Calculated properties

compound & system & functional & remark & lowest-energy charge state over the entire Al$_{0.25}$Ga$_{0.75}$N bandgap [e] \\
\hline
Si DB (N_3 back-bonds) with added F, Si$_{3}$N$_{4}$ on polar Al$_{0.25}$Ga$_{0.75}$N, near-interface & 5.1 Å into the amorphous Si3N4 from interface 2, the N face, (000-1), of Al0.25Ga0.75N against Si3N4 & r2SCAN & one site in one model; shallow levels aren't counted; a lower structure may be missing & 0.00 \\